First-principles data

MgC₂ (magnesium dicarbide) [P4₂/mnm], 2p core orbital of magnesium, reference: magnesium, in space group 194
functional: r2SCAN
EB referred to the valence-band maximum (VBM): 48.86 eV
core-level shift: -0.64 eV
core-level shift in the initial-state approximation: -2.64 eV
screening correction to the initial-state core-level shift: 2.00 eV

Sr₂ZnP₂ [Ibam], absolute temperature 300 K
functional: r2SCAN+rVV10
frequency at which the normalised accumulated lattice thermal conductivity for 100 nm crystallites reaches 50%: 56 cm^-1
frequency at which the normalised accumulated lattice thermal conductivity for 100 nm crystallites reaches 90%: 148 cm^-1

WO3 [P-421m]
functional: r2SCAN with spin–orbit coupling
thermopower of the undoped material at 900 K assuming DOS-proportional scattering: -875 μV/K

Mg₂FeTaO₆ [R3]
functional: r2SCAN+U
rms displacement of Mg along c at 298 K: 0.076 angstrom
Mg RMS displacement ⊥ c at 298 K: 0.070 angstrom
rms displacement of Fe along c at 298 K: 0.065 angstrom
Fe RMS displacement ⊥ c at 298 K: 0.062 angstrom
rms displacement of Ta along c at 298 K: 0.054 angstrom
Ta RMS displacement ⊥ c at 298 K: 0.054 angstrom